Crystal  Space group  System  Functional  Remark  Result
Ge2VI6  C2/m  -  r2SCAN+U+rVV10  -  formation energy relative to the convex hull 5 meV atom⁻¹; D_calc 5.08 g cm⁻³; formation energy per atom including spin-orbit coupling -0.443 eV per atom
Ba2Mn2OSe2F2  I4/mmm  (101) face, terminated by a half layer of MnO, with Ba beneath  r²SCAN  -  displacement of surface manganese atoms away from the middle of the slab -0.42 angstrom; displacement of surface oxygen atoms away from the middle of the slab -0.30 angstrom
zinc aluminum telluride  I-4  H at an interstitial site (H_i)  r2SCAN+rVV10 with HSE06 band edges  -  ε(+/-) − E_v 1.04 eV; E_c − ε(+/-) 1.40 eV
wurtzite zinc oxide  -  complex of an Ag dopant on a Zn site and a Sn dopant on a Zn site (Ag_Zn–Sn_Zn)  HSE06  -  E_bind for Ag_Zn× + Sn_Zn•• ⇌ (Ag_Zn–Sn_Zn)•• (positive if bound) 0.33 eV; E_bind for Ag_Zn′ + Sn_Zn•• ⇌ (Ag_Zn–Sn_Zn)• (positive if bound) 1.05 eV
molybdenum dinitride  P6_3/mmc  missing N atom (v_N), host decomposition products as atomic reservoirs  r2SCAN with HSE06 band edges  -  formation energy in the +1 charge state with the Fermi level at the valence band maximum 2.17 eV; formation energy in the 0 charge state with the Fermi level at the valence band maximum 2.53 eV; formation energy in the -1 charge state with the Fermi level at the valence band maximum 3.19 eV; formation energy in the -2 charge state with the Fermi level at the valence band maximum 4.65 eV; formation energy in the -3 charge state with the Fermi level at the valence band maximum 6.64 eV
zinc-blende ZnS  -  W interstitial migration, charge state 0  RPA+ on r2SCAN's orbitals  The program warned of excitonic_instability at the lowest form or on the highest hop, so an electronic state may not be the lowest; At the highest saddle the closed shell isn't the lowest electronic state; If the spin changes on the way, to 4 unpaired electrons, the barrier in r2SCAN could be as low as 0.61 eV; If the spin changes on the way, to 4 unpaired electrons, the barrier in HSE06 could be as low as 0.64 eV; If the spin changes on the way, to 2 unpaired electrons, the barrier in r2SCAN in the smaller cell could be as low as 0.98 eV; r2SCAN's gap at that k-point is only 0.42 eV in one structure, and the RPA is unsure at small gaps; this method missed its lab check  migration energy for three-dimensional diffusion 1.51 eV
Ba3NbAsO8  R-3m  random alloy  HSE06  -  calculated bandgap 6.29 eV
CsBiGeS4  P2_1/c  (001) face, Cs-terminated, with S beneath  r2SCAN+rVV10  -  surface energy γ 0.24 J m⁻²
Ca10V3O12(PO4)3F2  P-6  (0001) face, terminated by a half layer of Ca, with 3 O and Ca3V3O6F beneath, from the bulk band edges  r²SCAN  -  E_vac − E_CBM 2.39 eV
GaAlSb2  I-42d  neutral Ga vacancy, Ga-rich  r2SCAN+rVV10  -  formation energy 2.70 eV
AgCu2TaSe4  P-42m  F dopant on a Se site (F_Se)  r2SCAN+rVV10 with HSE06 band edges  -  ZPL for capture of a valence-band hole (initial charge state 0) 1.46 eV; lattice relaxation energy for hole capture by the 0 charge state 0.56 eV; E_em (radiative h⁺ capture, initial charge 0) 0.90 eV; emission FWHM at 300 K for hole capture in charge state 0 0.41 eV
La2RhN3  Immm  (001) face, N-terminated, with La beneath  r²SCAN  -  surface energy γ 1.18 J m⁻²